{"compound": "cation-ordered rock salt NbLi₃O₄", "system": "Al atom occupying a Nb lattice site, 1 in 4", "method": "r²SCAN+D3(BJ)", "total magnetization of the cell [μB]": 2, "maximum local spin moment [μB]": 0.554}
{"compound": "Pb2HgF6", "space_group": "Immm", "system": "(110) surface, 10.0 Å film", "method": "DFT (PBEsol)", "E_surf [J m-2]": 0.20}
{"compound": "tetragonal Sn₄CdTe₅", "space_group": "I4/mmm, tetragonal", "system": "(110) surface, 9.4 Å film", "method": "HSE06 hybrid DFT", "conduction band minimum below the vacuum level [eV]": 3.96}
{"compound": "monoclinic MnNaSi₂O₆", "space_group": "C2/c, monoclinic", "system": "neutral missing O atom (site 1 of 3), 40-atom cell", "method": "r²SCAN+rVV10", "computed widest gap in the density of states around E_F [eV]": 0.580, "computed HOMO-LUMO energy gap ΔE_HL [eV]": 0.580}
{"compound": "trigonal ordered K₀.₅Na₀.₅GeAs", "space_group": "P3m1, trigonal", "system": "(112̄0) surface, 5.7 Å film", "method": "HSE06 hybrid DFT", "computed band gap E_g [eV]": 1.33}
{"compound": "orthorhombic AuLaSrSTe₂", "space_group": "Cmcm, orthorhombic", "system": "(010) surface, 14.4 Å film", "method": "DFT (PBEsol)", "conduction band minimum below the vacuum level [eV]": 2.99}
{"compound": "CsCl-type InY", "system": "neutral missing In atom, 32-atom cell, Y-rich", "method": "r2SCAN meta-GGA", "defect formation energy [eV]": 0.10}
{"compound": "CuSnBiTe3", "space_group": "P21/m", "system": "(010) surface, 8.5 Å film", "method": "vdW-DF2", "ionisation energy [eV]": 4.76}